Computed values

tetragonal MgTaN2 (I41/amd)
functional: DFT (r2SCAN)
bulk modulus K: 263 GPa

B20 CrSi, u: 5.1, j: 0.88, double counting: fixed, bands: r2scan, kelvin: 600
functional: r2SCAN+DMFT at 600 K with U = 5.1 eV, J = 0.88 eV and a fixed double counting
spectral weight on magnetic ions normalised to the total at the poorer edge of the DMFT energy gap, assigned 0 if there is no gap or a broad band sets it: 0.00 %